DFT results

* K2AlF6 (space group P-3m1), at 15 GPa: r2SCAN single-crystal elastic constant C33 147.5 GPa, single-crystal elastic constant C44 31.44 GPa, νH 0.370, longitudinal sound speed in the polycrystalline material 6.497 km/s, polycrystalline transverse sound velocity 2.951 km/s, ΘD (elastic) 446.3 K
* Pd₂Cu₃Ni₂ (space group R3m): EAM (force field) single-crystal elastic constant C44 36.20 GPa, νH 0.362, longitudinal sound speed in the polycrystalline material 4.436 km/s, polycrystalline transverse sound velocity 2.064 km/s, ΘD (elastic) 296.7 K